At the PBEsol level, a Hᵢ⁰ center in Sb₂SnSr₂ (P4/mbm) (supercell size: 30 atoms, reference: pure elements) (remark: doubtful) shows a ΔEf of 0.10 eV.